Formula  System  Theory  Remark  Solute contribution to the specific grain boundary resistance [fΩ m²]  Area-specific resistance [fΩ m²]  Mean electron reflectivity [%]  Landauer conductance per unit area [×10¹⁵ S/m²]
interstitial C at the Σ3 (112)[1-10] symmetric tilt grain boundary in CsCl-type RuAl  4.59 at/nm² of solute  r2SCAN + Landauer transport  this method missed its lab check on pure metals' clean boundaries  1.29  1.94  72.6  0.3742
fcc Cu Σ5 (310)[001] symmetric tilt grain boundary with W segregant  sitting substitutionally on Cu positions, solute excess counted as 2.47 solute atoms per nm²  PBEsol + Landauer transport  the same calculation in r2SCAN missed its lab check on pure metals' clean boundaries; may not be converged  0.484  0.635  42.2  0.6640